Computed values

With GGA-PBEsol, we obtain for a (100)-oriented surface of BaIr2In5 (Immm) (10.9 Å thick layer) a density of states within about 0.2 eV of the Fermi level of 0.534 states/eV per atom.
Calculations on Sc5Ru4Au (P4/mmm) with OFR2 yield a density of states within about 0.2 eV of the Fermi level of 0.578 states/eV per atom.
With GGA-PBEsol, we obtain for Ba2IrPdIn4 (Amm2) a density of states within about 0.2 eV of the Fermi level of 0.425 states/eV per atom.
Calculations on the (10-10) surface of Zr2Pd4ZnAl (P-3m1) (11.1 Å film) with HSE yield a density of states within about 0.2 eV of the Fermi level of 0.440 states/eV per atom.
With MS-B86bl, we obtain for a (10-10)-oriented surface of LaRuZn (P-62m) (18.0 Å thick layer) a density of states within about 0.2 eV of the Fermi level of 0.491 states/eV per atom.
Calculations on a (010)-oriented surface of Nb2TiC3 (C2/m) (14.0 Å thick layer) with r2SCAN+D3(BJ) yield a density of states within about 0.2 eV of the Fermi level of 0.339 states/eV per atom.
Calculations on the (100) surface of Sc2MnRh3 (Cmmm) (4.4 Å film) with r²SCAN yield a density of states within about 0.2 eV of the Fermi level of 0.492 states/eV per atom, a spin polarisation near the Fermi level of -8.43 % and a largest spin moment on one atom of 4.264 μB.
With r²SCAN, we obtain for a (11-20)-oriented surface of HfZrAsP (P-3m1) (9.2 Å thick layer) a density of states within about 0.2 eV of the Fermi level of 0.421 states/eV per atom.
With HSE06+D3(BJ), we obtain for a sheet of 1T-TaTe2 (P-3m1) (4 layers) a density of states within about 0.2 eV of the Fermi level of 0.510 states/eV per atom.
Calculations on SnSi3CGe3 (Amm2) with HSE yield a density of states within about 0.2 eV of the Fermi level of 0.200 states/eV per atom.
With OFR2, we obtain for RhCo2NiAl4 (R-3m) a density of states within about 0.2 eV of the Fermi level of 0.298 states/eV per atom, a spin polarisation near the Fermi level of 42.00 % and a largest spin moment on one atom of 0.660 μB.
With r²SCAN, we obtain for a (110)-oriented surface of Y4Au3Zn (P4/mmm) (7.5 Å thick layer) (remark: doubtful) a density of states within about 0.2 eV of the Fermi level of 0.804 states/eV per atom.
With r2SCAN+rVV10, we obtain for MgVCo2 (P4/mmm) a density of states within about 0.2 eV of the Fermi level of 0.481 states/eV per atom, a mean Fermi velocity of 3.439 10⁵ m/s, a spin polarisation near the Fermi level of 38.23 % and a largest spin moment on one atom of 1.094 μB.
With vdW-DF2, we obtain for a (010)-oriented surface of TaMn2B4 (Immm) (4.7 Å thick layer) a density of states within about 0.2 eV of the Fermi level of 0.555 states/eV per atom, a spin polarisation near the Fermi level of -7.28 % and a largest spin moment on one atom of 2.287 μB.
With HSE, we obtain for a (010)-oriented surface of Zr2Ti3N5 (Immm) (6.6 Å thick layer) (remark: doubtful) a density of states within about 0.2 eV of the Fermi level of 0.341 states/eV per atom.
With GGA-PBEsol, we obtain for a (001)-oriented surface of alpha-UB2C (12.2 Å thick layer) a density of states within about 0.2 eV of the Fermi level of 1.190 states/eV per atom.
With GGA-PBEsol, we obtain for a (100)-oriented surface of SrTaIr (P4/nmm) (11.3 Å thick layer) a density of states within about 0.2 eV of the Fermi level of 1.046 states/eV per atom.
Calculations on a (001)-oriented surface of PtCu4 (I4/m) (5.5 Å thick layer) with GGA-PBEsol yield a density of states within about 0.2 eV of the Fermi level of 0.369 states/eV per atom.
Calculations on Ca2Pd3 (Cmce) with r²SCAN yield a density of states within about 0.2 eV of the Fermi level of 0.269 states/eV per atom.
Calculations on a (010)-oriented surface of Au3Ag4 (Immm) (8.2 Å thick layer) with GGA-PBEsol yield a density of states within about 0.2 eV of the Fermi level of 0.307 states/eV per atom.
With GGA-PBEsol, we obtain for the (100) surface of HfPdCuSi2 (I-4m2) (7.5 Å film) a density of states within about 0.2 eV of the Fermi level of 0.378 states/eV per atom.
Calculations on a (001)-oriented surface of Fe6CoPd5 (Immm) (11.2 Å thick layer) with GGA-PBEsol yield a density of states within about 0.2 eV of the Fermi level of 0.799 states/eV per atom, a spin polarisation near the Fermi level of -61.03 % and a largest spin moment on one atom of 3.052 μB.
With r²SCAN, we obtain for the (010) surface of LaRhGe (C2/m) (8.8 Å film) a density of states within about 0.2 eV of the Fermi level of 0.732 states/eV per atom.
With SG4, we obtain for ScNi2Sb (P63/mmc) a density of states within about 0.2 eV of the Fermi level of 0.671 states/eV per atom.